DFT results

MgCu6OF11 [#1] by r2SCAN+U -> net moment 0.16 μB/atom
Bi2RhLa5 [#62] by r2SCAN+rVV10 -> volume 31.9 Å³/atom
BiY6Sb3Te2 [#12] by r2SCAN+rVV10 (remark: metallic, and in good metals electrons carry most of the heat) -> bulk over shear modulus 1.64, longitudinal sound speed 4.32 km/s, transverse sound speed 2.51 km/s, mean sound speed 2.78 km/s, Debye temperature 267 K, minimum lattice thermal conductivity 0.54 W/(m K)
Ga4Au6La [#187] by DFT-r2SCAN -> resistivity times mean free path along worst axis 18.6 ×10⁻¹⁶ Ω m²
cubic Sr2Si [#225] by r2SCAN shifted to the HSE06 gap -> refractive index at long wavelengths 3.13, electronic permittivity 9.80, refractive index at 589 nm 3.79, onset of direct absorption at 1 per μm 0.78 eV, theoretical onset above band gap 0.01 eV, onset of direct absorption at 10 per μm 2.08 eV
HgPa3 [#123] by DFT-r2SCAN -> interband ε2 (3 eV) 20, interband ε2 (5 eV) 8.6
Ru2LaGeC [#63] by DFT-r2SCAN -> mean Bader charge (La) 1.65 e, mean Bader charge (Ru) -0.20 e, mean Bader charge (Ge) -0.22 e, mean Bader charge (C) -1.03 e
RaSr2S3 [P-3m1] by r2SCAN+rVV10 -> distance to the next valence band 0.00 eV
NbZr3N [#221] by DFT-r2SCAN -> electrons per atom (filled shells, Zr 4d) 2.8, band centre from the Fermi level (filled shells, Zr 4d) -1.93 eV, electrons per atom (filled shells, Nb 4d) 4.3, band centre from the Fermi level (filled shells, Nb 4d) -1.25 eV, electrons per atom (filled shells, N 2p) 4.1, band centre from the Fermi level (filled shells, N 2p) -4.68 eV
GaZn4Rh5 [#123] by DFT-r2SCAN -> nearest neighbours (Rh–Ga) 2.57 Å, nearest neighbours (Rh–Zn) 2.57 Å
BaSr2VF8 [P2/m] by DFT-HSE06 -> theoretical least direct gap 3.53 eV
Mn2O5P [#62] by r2SCAN+U shifted to the HSE06 gap -> refractive index at long wavelengths 1.92, electronic permittivity 3.69, refractive index at 589 nm 2.07, birefringence at long wavelengths 0.202, birefringence at 589 nm 0.297, onset of direct absorption at 1 per μm 2.55 eV
PdNa2Se2 [#36] by r2SCAN with spin–orbit coupling -> valence spin splitting 4 meV, valence spin splitting coefficient α 0.09 eV Å, conduction spin splitting 1 meV
Pt6Rh5V [#71] by DFT-r2SCAN -> resistivity times mean free path along worst axis 9.56 ×10⁻¹⁶ Ω m², spin polarisation of current -6 %
YRbSi2O6 [#15] by DFT-HSE06 -> theoretical least direct gap 6.82 eV, theoretical band gap with spin-orbit coupling 6.82 eV
SnZn2 [#44] by DFT-r2SCAN -> elastic constant (C44) 22.6 GPa, elastic constant (C55) 34.7 GPa, elastic constant (C66) 26.0 GPa
Ti3Co2P6TeO24 [#146] by r2SCAN+U -> field gradient Vzz (Te) -8.09 ×10²¹ V/m², field gradient's asymmetry (Te) 0.00
MgMn5Ti(PO4)6 [P1] by r2SCAN+U -> quadrupole coupling size (Ti) 7.61 MHz, highest NQR line (Ti) 1.62 MHz
Pu2Cs3O7 [#139] by DFT-r2SCAN -> states at Fermi level with spin-orbit coupling 0.26 per eV per atom
Ge [Pbcm] by DFT-r2SCAN -> nearest neighbours (Ge–Ge) 2.41 Å
InFeTi2 [#123] by DFT-r2SCAN -> absorption of a small sphere in water (400 to 700 nm) 12 μm²/μm³, absorption of a small sphere in water (700 to 1350 nm) 4.7 μm²/μm³
La4Co3 [R-3m] by DFT-r2SCAN -> net moment 0.00 μB/atom
ZnFe2Ti2 [#71] by DFT-r2SCAN -> wavelength (dip in reflectance) 480 nm, reflectance (dip in reflectance) 52 %
RuCoFe2P2 [#26] by DFT-r2SCAN -> mean Bader charge (Fe) 0.47 e, mean Bader charge (Co) 0.10 e, mean Bader charge (Ru) 0.10 e, mean Bader charge (P) -0.57 e